When CuPt$_2$S$_4$ (10$\bar{1}$) (No. 10) (S termination above Pt$_2$S$_2$, from the bulk band edges) is calculated with r²SCAN, the electron affinity χ is 5.7 eV.
When MgSn(BO$_3$)$_2$ (10$\bar{1}$4) (No. 148) (2 O termination above MgSnB$_2$O$_2$, from the bulk band edges) is calculated with r²SCAN, the electron affinity χ is 3.5 eV.
When the (100) surface of CdZnGe2P4 (I-4) (ending in 2 P over CdZnGe2, from the bulk band edges) is calculated with r²SCAN, the electron affinity χ is 4.0 eV.
We ran r²SCAN+rVV10 on C$_{20}$H$_{44}$Li$_2$N$_4$ (001) (No. 2) (H termination above H (out of CH$_2$), CH (out of CH$_2$), H (out of CH$_2$), CH, CH (out of CH$_2$) and 2 H, from the bulk band edges) and found that its electron affinity χ is 0.5 eV.
We ran HSE06 on the (112) UCaLiF8 surface (I-4) (outermost layer F, subsurface F and F, from the bulk band edges) and found that its electron affinity χ is 6.0 eV.
When ordered ZnTe$_{0.2}$Se$_{0.8}$ (11$\bar{2}$0) (No. 160) (Zn$_5$TeSe$_4$ termination above Zn$_5$TeSe$_4$, from the bulk band edges) is calculated with HSE06, the electron affinity χ is 3.9 eV.
When AgCuIn$_2$S$_4$ (110) (No. 82) (CuInS$_2$ termination above S, from the bulk band edges) is calculated with HSE06, the electron affinity χ is 4.8 eV.
When the (001) face of karrooite (magnesium dititanate) (O termination above TiO, from the bulk band edges) is calculated with HSE06, the electron affinity χ is 3.6 eV.
When the (100) face of cobalt metaborate (CoB$_2$O$_4$) (No. 15) (B termination above 2 O, from the bulk band edges) is calculated with r²SCAN+U, the electron affinity χ is 3.3 eV.
When CoGeTe (100) (No. 61) (Ge termination above Te, from the bulk band edges) is calculated with HSE06, the electron affinity χ is 4.5 eV.
We ran HSE06 on ordered SrZr$_{0.5}$Ti$_{0.5}$O$_3$ (001) (No. 87) (Sr$_2$O$_2$ termination above ZrTiO$_4$, from the bulk band edges) and found that its electron affinity χ is 0.5 eV.
When AgNi(CO$_3$)$_2$ (110) (No. 15) (half a layer of O termination above half a layer of O and C, from the bulk band edges) is calculated with r²SCAN+U, the electron affinity χ is 6.5 eV.
We ran r²SCAN on the (001) face of sodium tetrasulfide (NaS$_2$) (No. 122) (2 S termination above Na, 2 S and 2 Na, from the bulk band edges) and found that its electron affinity χ is 3.4 eV.
When C$_{12}$H$_{10}$MgO$_5$S (010) (No. 15) (S termination above 2 O, from the bulk band edges) is calculated with r²SCAN+rVV10, the electron affinity χ is 2.5 eV.
We ran r²SCAN+U on the (001) surface of alpha-FeSO4 (Cmcm) (ending in half a plane of Fe over O, from the bulk band edges) and found that its electron affinity χ is 2.1 eV.
We ran HSE06 on the (110) surface of rutile MnF2 (P42/mnm) (ending in F over Mn2F2, from the bulk band edges) and found that its electron affinity χ is 2.9 eV.
When Sr$_6$Co(CN$_2$)$_2$N$_3$ (110) (No. 18) (2 Sr termination above N, from the bulk band edges) is calculated with r²SCAN (remark: The ionisation energy lies outside the usual range, so it may be wrong), the electron affinity χ is 1.9 eV.
We ran r²SCAN+U on the (10-11) surface of TiVO3 (R-3) (ending in O over V, from the bulk band edges) and found that its electron affinity χ is 2.9 eV.
When the (10-1) NbBaF7 surface (P21/m) (outermost layer F, subsurface 2 F, F, Nb, Ba and 2 F, from the bulk band edges) is calculated with r²SCAN, the electron affinity χ is 4.2 eV.
We ran HSE06 on AgGaTeSe (011) (No. 24) (Ag termination above Te, from the bulk band edges) and found that its electron affinity χ is 4.2 eV.
We ran HSE06 on ilmenite-type manganese metastannate (01$\bar{1}$2) (O termination above O and Mn, from the bulk band edges) and found that its electron affinity χ is 3.6 eV.
We ran HSE06 on Na$_2$Li$_2$B$_2$O$_5$ (100) (No. 63) (Na$_2$Li$_2$B$_2$O$_5$ termination above Na$_2$Li$_2$B$_2$O$_5$, from the bulk band edges) and found that its electron affinity χ is 0.4 eV.
When C$_{16}$H$_{14}$CaN$_2$O$_4$ (010) (No. 15) (2 O termination above 2 H and 2 H, from the bulk band edges) is calculated with HSE06, the electron affinity χ is 3.2 eV.
When the (0001) face of molybdenum sulfide selenide (MoSeS) (No. 187) (S termination above Mo, from the bulk band edges) is calculated with HSE06, the electron affinity χ is 4.6 eV.